{"compound": "gaseous OsI3", "system": "name: osmium triiodide", "method": "binary-encounter-Bethe (BEB) theory on G0W0 levels//ωB97X-D3(BJ)", "remark": "not checked against measurements", "total EI cross section (10 eV) [Å²]": 0.591, "total EI cross section (12 eV) [Å²]": 2.95, "total EI cross section (15 eV) [Å²]": 7.45, "total EI cross section (20 eV) [Å²]": 13.2, "total EI cross section (30 eV) [Å²]": 19.6, "total EI cross section (50 eV) [Å²]": 23.0}
{"compound": "gaseous TiCpH3", "system": "name: (cyclopentadienyl)trihydridotitanium", "method": "binary-encounter-Bethe (BEB) theory on G0W0 levels//ωB97X-D3(BJ)", "remark": "not checked against measurements", "total EI cross section (10 eV) [Å²]": 0.0525, "total EI cross section (12 eV) [Å²]": 1.19, "total EI cross section (15 eV) [Å²]": 3.25, "total EI cross section (20 eV) [Å²]": 6.99, "total EI cross section (30 eV) [Å²]": 12.2, "total EI cross section (50 eV) [Å²]": 16.1}
{"compound": "gaseous MoF2Cl", "system": "name: chlorodifluoromolybdenum", "method": "binary-encounter-Bethe (BEB) theory on G0W0 levels//ωB97X-D3(BJ)", "remark": "not checked against measurements", "total EI cross section (10 eV) [Å²]": 0.0241, "total EI cross section (12 eV) [Å²]": 0.311, "total EI cross section (15 eV) [Å²]": 1.20, "total EI cross section (20 eV) [Å²]": 3.41, "total EI cross section (30 eV) [Å²]": 6.60, "total EI cross section (50 eV) [Å²]": 9.39}
{"compound": "gaseous Y(NH2)(OEt)2", "system": "name: amidodiethoxoyttrium", "method": "binary-encounter-Bethe (BEB) theory on Hartree-Fock orbitals with an ωB97M-V threshold", "remark": "not checked against measurements", "total EI cross section (10 eV) [Å²]": 0.216, "total EI cross section (12 eV) [Å²]": 0.837, "total EI cross section (15 eV) [Å²]": 2.61, "total EI cross section (20 eV) [Å²]": 6.89, "total EI cross section (30 eV) [Å²]": 13.3, "total EI cross section (50 eV) [Å²]": 19.0}
{"compound": "gaseous VO(NH2)3", "system": "name: triamidooxovanadium", "method": "binary-encounter-Bethe (BEB) theory on G0W0 levels//ωB97X-D3(BJ)", "remark": "not checked against measurements", "total EI cross section (10 eV) [Å²]": 0.134, "total EI cross section (12 eV) [Å²]": 0.739, "total EI cross section (15 eV) [Å²]": 2.33, "total EI cross section (20 eV) [Å²]": 5.28, "total EI cross section (30 eV) [Å²]": 9.42, "total EI cross section (50 eV) [Å²]": 13.1}
{"compound": "gaseous TiH2Cl", "system": "name: chlorodihydridotitanium", "method": "binary-encounter-Bethe (BEB) theory on G0W0 levels//ωB97X-D3(BJ)", "remark": "not checked against measurements", "total EI cross section (10 eV) [Å²]": 0.0267, "total EI cross section (12 eV) [Å²]": 0.253, "total EI cross section (15 eV) [Å²]": 1.61, "total EI cross section (20 eV) [Å²]": 3.71, "total EI cross section (30 eV) [Å²]": 6.20, "total EI cross section (50 eV) [Å²]": 7.95}
{"compound": "gaseous LaO(OH)", "system": "name: hydroxooxolanthanum", "method": "binary-encounter-Bethe (BEB) theory on G0W0 levels//ωB97X-D3(BJ)", "remark": "not checked against measurements", "total EI cross section (10 eV) [Å²]": 0.503, "total EI cross section (12 eV) [Å²]": 1.60, "total EI cross section (15 eV) [Å²]": 3.16, "total EI cross section (20 eV) [Å²]": 5.26, "total EI cross section (30 eV) [Å²]": 7.95, "total EI cross section (50 eV) [Å²]": 10.4}
{"compound": "gaseous SnH3(hmds)", "system": "name: (bis(trimethylsilyl)amido)trihydridotin", "method": "binary-encounter-Bethe (BEB) theory on Hartree-Fock orbitals with an ωB97M-V threshold", "remark": "not checked against measurements", "total EI cross section (10 eV) [Å²]": 0.261, "total EI cross section (12 eV) [Å²]": 0.785, "total EI cross section (15 eV) [Å²]": 3.43, "total EI cross section (20 eV) [Å²]": 10.7, "total EI cross section (30 eV) [Å²]": 20.8, "total EI cross section (50 eV) [Å²]": 28.7}
{"compound": "gaseous LiCp", "system": "name: (cyclopentadienyl)lithium", "method": "binary-encounter-Bethe (BEB) theory on G0W0 levels//ωB97X-D3(BJ)", "remark": "not checked against measurements", "total EI cross section (10 eV) [Å²]": 0.928, "total EI cross section (12 eV) [Å²]": 1.83, "total EI cross section (15 eV) [Å²]": 3.76, "total EI cross section (20 eV) [Å²]": 6.88, "total EI cross section (30 eV) [Å²]": 11.2, "total EI cross section (50 eV) [Å²]": 14.2}
{"compound": "gaseous Ti(MeCp)F3", "system": "name: trifluoro(methylcyclopentadienyl)titanium", "method": "binary-encounter-Bethe (BEB) theory on G0W0 levels//ωB97X-D3(BJ)", "remark": "not checked against measurements", "total EI cross section (10 eV) [Å²]": 0.0518, "total EI cross section (12 eV) [Å²]": 0.532, "total EI cross section (15 eV) [Å²]": 1.61, "total EI cross section (20 eV) [Å²]": 5.62, "total EI cross section (30 eV) [Å²]": 12.0, "total EI cross section (50 eV) [Å²]": 18.0}
{"compound": "gaseous InMe3(py)", "system": "name: trimethyl(pyridine)indium", "method": "binary-encounter-Bethe (BEB) theory on G0W0 levels//ωB97X-D3(BJ)", "remark": "not checked against measurements", "total EI cross section (10 eV) [Å²]": 0.621, "total EI cross section (12 eV) [Å²]": 1.82, "total EI cross section (15 eV) [Å²]": 4.99, "total EI cross section (20 eV) [Å²]": 11.0, "total EI cross section (30 eV) [Å²]": 19.8, "total EI cross section (50 eV) [Å²]": 27.0}
{"compound": "gaseous SbS2", "system": "name: antimony disulfide", "method": "binary-encounter-Bethe (BEB) theory on Hartree-Fock orbitals with an ωB97M-V threshold", "remark": "not checked against measurements; its ionization threshold is unsure", "total EI cross section (10 eV) [Å²]": 0.265, "total EI cross section (12 eV) [Å²]": 1.37}
{"compound": "gaseous ReF3", "system": "name: rhenium trifluoride", "method": "binary-encounter-Bethe (BEB) theory on G0W0 levels//ωB97X-D3(BJ)", "remark": "not checked against measurements", "total EI cross section (10 eV) [Å²]": 0.198, "total EI cross section (12 eV) [Å²]": 0.685, "total EI cross section (15 eV) [Å²]": 1.33, "total EI cross section (20 eV) [Å²]": 2.76, "total EI cross section (30 eV) [Å²]": 5.33, "total EI cross section (50 eV) [Å²]": 7.72}
{"compound": "gaseous Si(NH2)4", "system": "name: tetraaminosilane", "method": "binary-encounter-Bethe (BEB) theory on G0W0 levels//ωB97X-D3(BJ)", "remark": "not checked against measurements", "total EI cross section (10 eV) [Å²]": 0.152, "total EI cross section (12 eV) [Å²]": 0.957, "total EI cross section (15 eV) [Å²]": 2.45, "total EI cross section (20 eV) [Å²]": 5.46, "total EI cross section (30 eV) [Å²]": 9.90, "total EI cross section (50 eV) [Å²]": 13.7}
{"compound": "gaseous SeMe(tBu)", "system": "name: (tert-butyl)(methyl)selenium", "method": "binary-encounter-Bethe (BEB) theory on Hartree-Fock orbitals with an ωB97M-V threshold", "remark": "not checked against measurements", "total EI cross section (10 eV) [Å²]": 0.631, "total EI cross section (12 eV) [Å²]": 1.39, "total EI cross section (15 eV) [Å²]": 3.07, "total EI cross section (20 eV) [Å²]": 7.02, "total EI cross section (30 eV) [Å²]": 12.7, "total EI cross section (50 eV) [Å²]": 17.2}
{"compound": "gaseous Zr(SiCl3)Cl3", "system": "name: trichloro(trichlorosilyl)zirconium", "method": "binary-encounter-Bethe (BEB) theory on G0W0 levels//ωB97X-D3(BJ)", "remark": "not checked against measurements", "total EI cross section (10 eV) [Å²]": 0.00942, "total EI cross section (12 eV) [Å²]": 0.350, "total EI cross section (15 eV) [Å²]": 3.59, "total EI cross section (20 eV) [Å²]": 10.5, "total EI cross section (30 eV) [Å²]": 19.4, "total EI cross section (50 eV) [Å²]": 26.0}